{"compound": "tetragonal ZrSiO4 (zirconium(IV) silicate)", "space_group": "I41/amd", "system": "Bi atom occupying a Si lattice site, under the most favourable growth conditions for the dopant, Δμ_Bi = -1.72 eV and Δμ_Si = -7.11 eV relative to the elemental phases", "method": "r2SCAN with HSE06 band edges", "remark": "not converged with the cell's size; not checked against measurements", "formation energy with Fermi level at valence band top (charge +1) [eV]": 2.27, "formation energy with Fermi level at valence band top (charge 0) [eV]": 4.55, "formation energy with Fermi level at valence band top (charge -1) [eV]": 7.37, "formation energy with Fermi level in mid gap [eV]": 4.14}
{"compound": "MgZn7Se8", "space_group": "F-43m", "system": "N on Se's site, an ordered alloy, on the 16e site with 3 Zn + 1 Mg neighbours at a mean 2.47 Å, in the growth that favours it most, with chemical potentials relative to the elements of -1.03 eV for N and -1.7 eV for Se", "method": "r2SCAN with HSE06 band edges", "remark": "not checked against measurements", "formation energy with Fermi level at valence band top (charge +1) [eV]": 3.04, "formation energy with Fermi level at valence band top (charge 0) [eV]": 2.73, "formation energy with Fermi level at valence band top (charge -1) [eV]": 2.90, "formation energy with Fermi level in mid gap [eV]": 1.65}
{"compound": "GaAlSb2", "space_group": "P-4m2", "system": "Cu on Al's site, an ordered alloy, in the growth that favours it most, with chemical potentials relative to the elements of -0.11 eV for Cu and -0.48 eV for Al", "method": "r2SCAN+rVV10 with HSE06 band edges", "remark": "not checked against measurements", "formation energy with Fermi level at valence band top (charge -1) [eV]": 1.86, "formation energy with Fermi level at valence band top (charge -2) [eV]": 2.26, "formation energy with Fermi level in mid gap [eV]": 1.17}
{"compound": "rutile MgF2", "space_group": "P42/mnm", "system": "Rh on Mg's site, in the growth that favours it most, with chemical potentials relative to the elements of 0 eV for Rh and -6.68 eV for Mg", "method": "r2SCAN with HSE06 band edges", "remark": "an unsure finite-size correction; not checked against measurements", "formation energy with Fermi level at valence band top (charge +2) [eV]": -4.53, "formation energy with Fermi level at valence band top (charge -3) [eV]": 27.68}
{"compound": "cubic BN (boron nitride)", "space_group": "F-43m", "system": "Rh atom occupying a B lattice site, under the most favourable growth conditions for the dopant, Δμ_Rh = 0 eV and Δμ_B = -1.6 eV relative to the elemental phases", "method": "r2SCAN with HSE06 band edges", "remark": "not converged with the cell's size; not checked against measurements", "formation energy with Fermi level at valence band top (charge +1) [eV]": 7.17, "formation energy with Fermi level at valence band top (charge 0) [eV]": 9.79, "formation energy with Fermi level at valence band top (charge -1) [eV]": 13.38, "formation energy with Fermi level at valence band top (charge -2) [eV]": 18.94, "formation energy with Fermi level in mid gap [eV]": 9.79}
{"compound": "ZnInGaO4", "space_group": "R3m", "system": "interstitial F, with the pure elements as reservoirs", "method": "HSE06 hybrid DFT", "remark": "a lower state may be missing; not checked against measurements", "formation energy with Fermi level at valence band top (charge +1) [eV]": -0.02}
{"compound": "polar orthorhombic zirconium(IV) oxide", "system": "Na atom occupying a Zr lattice site, under the most favourable growth conditions for the dopant, Δμ_Na = -2.29 eV and Δμ_Zr = -8.99 eV relative to the elemental phases", "method": "r2SCAN with HSE06 band edges", "remark": "not checked against measurements", "formation energy with Fermi level at valence band top (charge +1) [eV]": 3.69}
{"compound": "α-tellurium(IV) oxide", "system": "K atom occupying a Te lattice site, under the most favourable growth conditions for the dopant, Δμ_K = -3.08 eV and Δμ_Te = -0.97 eV relative to the elemental phases", "method": "r2SCAN with HSE06 band edges", "remark": "not checked against measurements", "formation energy with Fermi level at valence band top (charge +1) [eV]": 2.12, "formation energy with Fermi level at valence band top (charge 0) [eV]": 3.71, "formation energy with Fermi level at valence band top (charge -1) [eV]": 4.88, "formation energy with Fermi level at valence band top (charge -3) [eV]": 7.96, "formation energy with Fermi level in mid gap [eV]": 1.71}
{"compound": "zinc-blende cadmium(II) telluride", "space_group": "F-43m", "system": "Ti atom occupying a Cd lattice site, under the most favourable growth conditions for the dopant, Δμ_Ti = -0.69 eV and Δμ_Cd = 0 eV relative to the elemental phases", "method": "r2SCAN+rVV10 with HSE06 band edges", "remark": "the defect may not keep this charge in a larger cell; not checked against measurements", "formation energy with Fermi level at valence band top (charge -1) [eV]": 3.44}
{"compound": "tetragonal InAlP2", "space_group": "P-4m2", "system": "Se atom occupying a P lattice site, under the most favourable growth conditions for the dopant, Δμ_Se = -0.83 eV and Δμ_P = -0.22 eV relative to the elemental phases", "method": "r2SCAN with HSE06 band edges + a hydrogenic model with r2SCAN's band mass", "remark": "not checked against measurements", "formation energy with Fermi level at valence band top (charge 0) [eV]": 1.40}
{"compound": "tetragonal MgZnSe2", "space_group": "P-4m2", "system": "Cr atom occupying a Mg lattice site, ordered alloy, under the most favorable growth conditions for the defect, Δμ_Cr = 0 eV and Δμ_Mg = -1.47 eV relative to the elemental phases", "method": "r2SCAN+rVV10 with HSE06 band edges", "remark": "not checked against measurements", "formation energy with Fermi level at valence band top (charge +2) [eV]": -0.52, "formation energy with Fermi level at valence band top (charge +1) [eV]": -0.23, "formation energy with Fermi level at valence band top (charge 0) [eV]": 0.85, "formation energy with Fermi level at valence band top (charge -1) [eV]": 3.28, "formation energy with Fermi level in mid gap [eV]": 0.85}
{"compound": "stibnite diantimony trisulfide", "space_group": "Pnma", "system": "C atom occupying a Sb lattice site, 4c site, 5 S neighbors, mean distance 2.70 Å, chemical potentials giving the lowest formation energy: Δμ(C) = 0 eV, Δμ(Sb) = -0.8 eV (elemental references)", "method": "r2SCAN+rVV10 with HSE06 band edges", "remark": "not checked against measurements", "formation energy with Fermi level at valence band top (charge +1) [eV]": 1.20, "formation energy with Fermi level at valence band top (charge 0) [eV]": 2.50, "formation energy with Fermi level at valence band top (charge -1) [eV]": 4.05, "formation energy with Fermi level in mid gap [eV]": 2.12}